DFT results

FeIr2B (P-6m2) by DFT (r2SCAN) → average volume per atom 12.1 Å3/atom
Bi3Ag (P-1) by r2SCAN+rVV10 → average volume per atom 30.5 Å3/atom
Ta2ON2 (Cmc21) by PET-MAD, harmonic, on a structure that the potential relaxed and DFT didn't → lowest zone-center optical phonon frequency (MLIP, imaginary shown as negative) 95 cm⁻¹, highest Γ-point phonon frequency without LO-TO splitting (machine-learning potential) 810 cm⁻¹, minimum phonon frequency over cell-doubling q-points with a machine-learned interatomic potential (negative values denote imaginary frequencies) 62 cm⁻¹, wavenumber of the largest imaginary mode from a machine-learned force field (written as negative, 0 if absent) 0 cm⁻¹, upper limit of the phonon spectrum predicted by an ML potential 814 cm⁻¹, average phonon frequency from a machine-learning interatomic potential 372 cm⁻¹
CaZnS2 (Cmc21) by DFT (r2SCAN) → average volume per atom 20.7 Å3/atom
CaMgFeTe3 (Cm) by DFT (r2SCAN) → average volume per atom 31.0 Å3/atom
CuGaO2 (Pna21) by r2SCAN+U+rVV10 → magnetization M 0.00 Bohr magnetons per atom
HfTa2O7 (Pnna) by r2SCAN+rVV10 → average volume per atom 12.1 Å3/atom
Cu2VO5 (Pnnm) by hybrid DFT (HSE06) → calculated energy band gap 1.96 eV
BaZnSbTe4 (C2) by DFT (r2SCAN) → magnetization M 0.00 Bohr magnetons per atom
Y2FeNi2 (Cmce) by DFT (r2SCAN) → magnetization M 0.00 Bohr magnetons per atom
Fe4Ni2Pt (P2/m) by DFT (r2SCAN) → volumetric mass density 10.47 g/cm³, formation energy with respect to competing phases 33 meV/atom, cohesive energy per atom 4.95 eV per atom, electronic density of states at the Fermi level N(E_F) 0.61 per eV per atom
Al5BiP4 (I-4) by r2SCAN+rVV10 → magnetization M 0.00 Bohr magnetons per atom